- ordered ZnSe0.2S0.8 in I-4m2: r²SCAN+rVV10 density 4.44 g/cm³, energy above competing phases 6 meV/atom, cohesive energy 3.27 eV/atom
- V5Ge3C in P63/mcm: r2SCAN largest atomic moment 0.87 μB, magnetisation 0.00 T, size of the spin polarisation at Fermi level 0.00 %, lead of parallel spins over the best other order -9 meV per magnetic atom
- TmIr2 in Fd-3m: r2SCAN bulk modulus 224 GPa
- Hf6CN in P-31c, (0001) surface: r2SCAN work function 4.46 eV
- WFe2B4 in Immm: r²SCAN, for its lowest face surface energy 1.96 J/m², work function 4.81 eV
- Rb2NaAu2 in Immm: r2SCAN magnetic moment 0.00 μB per atom
- Hf-Ir compound Hf2Ir in Fd-3m, (110) surface: r2SCAN (remark: perhaps lowered by a distortion) surface energy 2.07 J/m²
- kesterite Cu2BeSnSe4, (110) surface: r²SCAN+rVV10 (remark: may be polar) surface energy 0.64 J/m²